Calculated properties

[r²SCAN] non-crystalline InGaZnO4 formed by cooling at 270 kelvin per picosecond, 18 O atoms (those within 4 Å of the defect) at an O vacancy holding one H (charge -1; as H on metal; the missing O was bonded to 1 In, 1 Ga and 1 Zn; nearest metals Zn at 1.6 Å, In at 2.0 Å, Ga at 2.5 Å, Zn at 3.1 Å and Zn at 3.5 Å) (remark: not checked against measurements; a learned potential made the glass; it may ionize in a larger cell; metals trap two of the electrons, and in HSE06 such forms are almost never as stable as charge +1; includes a lasting rearrangement of the glass; without the cell's charged background, about 0.2 eV higher per unit of positive charge): average O 1s XPS binding-energy shift (initial-state approximation, referenced to the same atoms without the defect) = 0.05 eV